Calculated properties

trigonal MoTiSi$_2$C$_4$ (space group P3m1, #156) by PET-OMat-S (machine-learned potential) -> formation enthalpy 0.10 eV atom⁻¹
tetragonal SnInRu$_2$ (space group P4/mmm, #123) by PET-OMAD-S (machine-learned potential) -> formation enthalpy -0.07 eV atom⁻¹
rhombohedral Mo$_3$V$_2$ (space group R$\bar{3}$m, #166) by HSE06 hybrid DFT -> elastic stiffness coefficient c$_{33}$ 291.1 GPa, elastic stiffness coefficient c$_{44}$ 123.9 GPa, Poisson's ratio (Hill) 0.344, v$_L$ (polycrystal) 6.461 km/s, transverse elastic wave velocity in the polycrystal 3.151 km/s, Debye temperature derived from elastic moduli 433.2 K
trigonal PbBaBO$_3$Br (space group P3, #143), biaxially strained by +1.2% in the (0001) plane by r2SCAN-L -> strain energy per atom 1.123 meV atom⁻¹, mean in-plane stress (negative in compression) 0.947 GPa